Within PBEsol, Co4P4S3Se (space group #146) (+2.4% (10-10) biaxial strain, out-of-plane dimension fixed) (remark: doubtful) is found to have a mean electronic relative permittivity of 22.23 and a long-wavelength refractive index (mean over directions) of 4.714.

Within EV93, Ba2LaNbO6 (space group #12) is found to have a mean electronic relative permittivity of 4.703 and a long-wavelength refractive index (mean over directions) of 2.169.